## CuZn2AlSe4 [I-42m], V_Se defect
DFT-HSE06 results
(0/2+) transition level above the valence band: 0.87 eV
(0/2+) transition level below the conduction band: 1.37 eV
(-/0) acceptor level above the valence band: 1.86 eV
(-/0) acceptor level below the conduction band: 0.38 eV
(2-/-) double acceptor level above the valence band: 2.23 eV
(2-/-) double acceptor level below the conduction band: 0.01 eV